First-principles data

crystal & method & remark & perfect-crystal cleavage energy for the planes of the boundary [J/m²] \\
\hline
(321) twin grain boundary of β-Sn & DFT-r2SCAN & not checked against measurements & 0.98 \\
Σ61 (954)[-111] symmetric tilt grain boundary in bcc Ta & DFT-r2SCAN & not checked against measurements & 5.79 \\